DFT results

transition-state theory on r²SCAN+rVV10 (no better than guessing on published processes) run on TiN(111) with a monolayer of O occupying the next N sites and an H:O ratio of 1:3 in that layer, versus amorphous SiO2 with 4.1 OH per nm², initial uptake of HfI4 with no inhibitor, precursor partial pressure 10 Pa (remark: this method missed its lab check on sticking probabilities; first steps on ideal surfaces, not a film's selectivity; one patch of a glass that a learned potential made; the reference surface relaxed to a lower form; the slab has a lower form; this approach missed its lab check on selectivity) finished: log10 of the uptake rate ratio, surface-oxidized TiN versus SiO2, 150 °C = 0.0, log10 of the uptake rate ratio, surface-oxidized TiN versus SiO2, 250 °C = 0.0, log10 of the uptake rate ratio, surface-oxidized TiN versus SiO2, 350 °C = -0.2